Calculated properties

- initially bare Cu(111), then modified (added O: 9.1 per nm²), recoil ejection of O from the surface, kick along the outward normal to the O atom, which has 4 O-Cu bonds to the surface and lies 1.45 Å below the highest atom, 0.66 nm² cell at 0 K, one trajectory after a recoil of 7.426 eV: r2SCAN molecular dynamics PE gain (t = 5.8 fs) 0.85 eV, PE gain (t = 12.15 fs) 2.28 eV, PE gain (t = 18.14 fs) 3.33 eV, PE gain (t = 26.28 fs) 4.21 eV, PE gain (t = 35.59 fs) 4.88 eV, PE gain (t = 46.14 fs) 5.33 eV
- ZnS (space group F-43m), in tension along [100], other stresses relaxed: r²SCAN (remark: past the first instability in r2SCAN) lateral strain in the [010] direction at 47.5% elongation -8.3 %, lateral strain in the [010] direction at 50% elongation -8.5 %, lateral strain in the [010] direction at 52.5% elongation -8.7 %, lateral strain in the [010] direction at 55% elongation -9.2 %, lateral strain in the [010] direction at 57.5% elongation -10.1 %